Calculated properties

1. BaAg$_{2}$ZnSn (Imm2, no. 44): r²SCAN+SOC formation energy per atom -0.32 eV atom⁻¹
2. Sc5SiS4 (I4/m): rMS-RPBEl (remark: doubtful: it includes the strain energy of another functional's geometry) formation energy per atom -1.60 eV atom⁻¹
3. Zr$_{2}$TiMoS$_{8}$ (P$\bar{3}$m1, no. 164): r²SCAN+D3(BJ) formation energy per atom -1.45 eV atom⁻¹
4. Mn$_{3}$Fe$_{3}$Co$_{2}$Ni$_{2}$ (P4mm, no. 99): SevenNet-l3i5 (machine-learned potential) formation energy per atom -0.04 eV atom⁻¹